With DFT (PBEsol), we obtain for tetragonal ordered Ba0.5Ca0.5MoO4 (space group I-4, no. 82) a formation energy of -2.57 eV per atom.

With DFT (LDA), we obtain for GaPbCsCl$_{6}$ (space group P312, trigonal) a formation energy of -1.49 eV per atom.

Calculations on TlCaSeI (space group R3m, rhombohedral) with rVV10 yield a formation energy of -1.42 eV per atom.

With vdW-DF3-opt1, we obtain for CaSrF2 (space group R-3m) a formation energy of -2.97 eV per atom.

With BEEF-vdW, we obtain for Sn3TeSe8 (space group R-3m) a formation energy of -0.24 eV per atom.

Calculations on InCuHf (space group Immm, orthorhombic) with r2SCAN+SOC (remark: doubtful: it includes the strain energy of another functional's geometry) yield a formation energy of -0.15 eV per atom.

Calculations on Cu$_{2}$GaYTe$_{4}$ (space group P2/m, monoclinic) with DFT (r2SCAN) yield a formation energy of -0.55 eV per atom.

Calculations on CuC$_{4}$N$_{3}$ (space group Ima2, orthorhombic) with DFT (LDA) (remark: doubtful: it includes the strain energy of another functional's geometry) yield a formation energy of 0.43 eV per atom.

With r2SCAN+rVV10+SOC, we obtain for Sr$_{4}$Cl$_{3}$FAt$_{4}$ (space group I-42m, tetragonal) a formation energy of -2.38 eV per atom.

With SCAN, we obtain for ZnRhMg (space group Imma, orthorhombic) a formation energy of -0.48 eV per atom.

With DFT (LDA), we obtain for KAgTe (space group P-6m2) a formation energy of -0.61 eV per atom.

With DFT (PBEsol), we obtain for Sc6Ir3CuAg2 (space group Immm) a formation energy of -0.67 eV per atom.

Calculations on SnPt$_{6}$Mg (space group P4/mmm, tetragonal) with DFT (r2SCAN) yield a formation energy of -0.52 eV per atom.

With WC, we obtain for WRh4 (space group I4/m) a formation energy of -0.16 eV per atom.

With DFT (LDA), we obtain for AgScMnCl6 (space group P312) (remark: doubtful: it includes the strain energy of another functional's geometry) a formation energy of -1.57 eV per atom.

Calculations on MgCd$_{4}$Se$_{2}$Te$_{3}$ (space group R3m, rhombohedral) with optB88-vdW (remark: doubtful: it includes the strain energy of another functional's geometry) yield a formation energy of -0.58 eV per atom.